{"formula": "NbVMo2", "sg": "No. 225", "case": "neutral antisite Mo on the Nb sublattice (Mo_Nb), supercell of 32 atoms", "xc": "HISS", "near-Fermi-level density of states (DOS, window half-width ≈ 0.4 eV) [states/eV per atom]": 0.555}